First-principles data

r2SCAN gives Ca3AgZn3 intermetallic [C2/m, No. 12] a spectral width of the hyperbolic regime of 0.00 eV and an average interband ε₂ between 800 and 2500 nm of 38.

r2SCAN predicts that PdAgSn2 intermetallic [P-3m1, No. 164] has a spectral width of the hyperbolic regime of 0.00 eV and an average interband ε₂ between 800 and 2500 nm of 44.

r2SCAN predicts that YPd2Ga2 [I4/mmm] has a spectral width of the hyperbolic regime of 0.00 eV and an average interband ε₂ between 800 and 2500 nm of 40.

r2SCAN predicts that Th2Zn17 [R-3m] has a spectral width of the hyperbolic regime of 0.00 eV and an average interband ε₂ between 800 and 2500 nm of 49.

r2SCAN gives LaAgAl2 intermetallic [R-3m, No. 166] a spectral width of the hyperbolic regime of 0.00 eV and an average interband ε₂ between 800 and 2500 nm of 38.

r2SCAN gives Sr3LaRh8 intermetallic [R3m, No. 160] a spectral width of the hyperbolic regime of 0.00 eV and an average interband ε₂ between 800 and 2500 nm of 49.

r2SCAN predicts that MgZn2-type TbTc2 has a spectral width of the hyperbolic regime of 0.00 eV and an average interband ε₂ between 800 and 2500 nm of 69.

r2SCAN gives BaRhO3 (barium rhodium oxide) [P63/mmc, No. 194] a spectral width of the hyperbolic regime of 0.82 eV and an average interband ε₂ between 800 and 2500 nm of 0.25.